First-principles data

Sc₂Hf₇N₁₀ in No. 2 by DFT (r2SCAN) => computed Eg 0.00 eV
LaIrO₅ in No. 2 by DFT (r2SCAN) (remark: the magnetic order is undecided) => maximum local moment m_max 0.59 μ_B, magnetisation μ0M 0.00 T, spin polarization ratio at the Fermi energy (absolute value) 0.00 %, magnetic energy difference ΔE = E_other − EFM (lowest-energy other order) -2 meV per magnetic atom
SrCaSn6 in R-3m by DFT (r2SCAN) => average volume per atom 28.8 A^3/atom
Mg₄TeSe₃ in No. 221, interstitial H atom (Hᵢ) by the study of a defect (r2SCAN+rVV10, against HSE06's band edges) => ΔHf of the defect at EF = E_VBM + Eg/2 in its most favorable growth limit 1.59 eV
Li₂₄NiZn₇P₄ in No. 156 by DFT (PBEsol) => incompressibility 43 GPa
ZnIn₂GeN₄ in No. 82 by DFT (r2SCAN) => average volume per atom 13.3 A^3/atom
W₇Sb₈S₁₄ in No. 143 by r2SCAN+D4 => average volume per atom 24.8 A^3/atom
Li₃Zn₄NbSe₄S₄ in No. 81, (110) slab by DFT (r2SCAN) (remark: may be polar) => surface energy σ 0.50 J m-2
Cd2HfSiO6 in P21/c, neutral O vacancy by DFT (r2SCAN) => change in net spin moment caused by a single vacancy 0.00 μ_B
Co2MnAl in Fm-3m by DFT (r2SCAN) => average volume per atom 11.3 A^3/atom
MoB₂O₆ in No. 2 by DFT (r2SCAN) => crystallographic density Dx 3.17 g cm⁻³, E_coh 6.19 eV/atom
HfGe₂O₆ in No. 162 by DFT (PBEsol) => magnetization M 0.00 μB/atom